r2SCAN meta-GGA gives Cs2SrHgBi2 (space group Pmc21, no. 26) a magnetic moment per atom of 0.00 μ_B/atom.